Computed values

Rh6PbGeAs3 (P-6m2) by r2SCAN meta-GGA -> atomic volume 15.7 Å³/atom